Computed values

TiN(100) [Fm-3m] with a BN(0001) [P6_3/mmc] overlayer | r²SCAN+rVV10 (remark: an idealized interface; this method failed its lab check) | inverse interface capacitance with relaxed ions: 0.3 m²/F | added equivalent oxide thickness with relaxed ions: 0.1 Å
R-3c Ga2O3(0001) on graphene | r²SCAN+rVV10 (remark: an idealized interface; this method failed its lab check) | inverse interface capacitance with relaxed ions: 1.3 m²/F | added equivalent oxide thickness with relaxed ions: 0.5 Å
Pm-3m BaZrO3(100) on I41/amd Mo2N(001) | r²SCAN+rVV10 (remark: carriers leaked into the film; it rests on a soft mode; an idealized interface; this method failed its lab check) | inverse interface capacitance with relaxed ions: 0.6 m²/F | added equivalent oxide thickness with relaxed ions: 0.2 Å
WC(10-11) [P-6m2] with a HfSiO4(110) [I4_1/amd] overlayer | r²SCAN+rVV10 (remark: an idealized interface; this method failed its lab check) | inverse interface capacitance with relaxed ions: 0.3 m²/F | added equivalent oxide thickness with relaxed ions: 0.1 Å
TaN(100) [Fm-3m] with a LaOF(001) [P4/nmm] overlayer | r²SCAN+rVV10 (remark: an idealized interface; this method failed its lab check) | inverse interface capacitance with relaxed ions: 0.7 m²/F | added equivalent oxide thickness with relaxed ions: 0.3 Å
WSi2(001) [I4/mmm] with a SiO2(001) [I-42d] (distorted by relaxation) overlayer | r²SCAN+rVV10 (remark: an idealized interface; this method failed its lab check) | inverse interface capacitance with relaxed ions: 0.2 m²/F | added equivalent oxide thickness with relaxed ions: 0.1 Å
P42/nmc ZrO2(100), distorted by relaxation, on Pm-3m RuAl(110) | r²SCAN+rVV10 (remark: it rests on a soft mode; an idealized interface; this method failed its lab check) | inverse interface capacitance with relaxed ions: 1.1 m²/F | added equivalent oxide thickness with relaxed ions: 0.4 Å
Al(110) [Fm-3m] with a ZrO2(110) [Fm-3m] (distorted by relaxation) overlayer, which rearranged | r²SCAN+rVV10 (remark: it rests on a soft mode; an idealized interface; this method failed its lab check) | inverse interface capacitance with relaxed ions: 0.2 m²/F | added equivalent oxide thickness with relaxed ions: 0.1 Å
Fe(110) [Im-3m] with a Mg(OH)2(0001) [P-3m1] overlayer | r²SCAN+rVV10 (remark: an idealized interface; this method failed its lab check) | inverse interface capacitance with relaxed ions: -1.4 m²/F | added equivalent oxide thickness with relaxed ions: -0.5 Å
I41/amd HfSiO4(101) on Im-3m Nb(110) | r²SCAN+rVV10 (remark: an idealized interface; this method failed its lab check) | inverse interface capacitance with relaxed ions: 0.0 m²/F | added equivalent oxide thickness with relaxed ions: 0.0 Å
P4/nmm LaOCl(001) on Fm-3m VN(100) | r²SCAN+rVV10 (remark: an idealized interface; this method failed its lab check) | inverse interface capacitance with relaxed ions: 1.3 m²/F | added equivalent oxide thickness with relaxed ions: 0.5 Å
Ti(0001) [P6_3/mmc] with a SiO2(100) [I-42d] overlayer | r²SCAN+rVV10 (remark: an idealized interface; this method failed its lab check) | inverse interface capacitance with relaxed ions: -2.7 m²/F | added equivalent oxide thickness with relaxed ions: -0.9 Å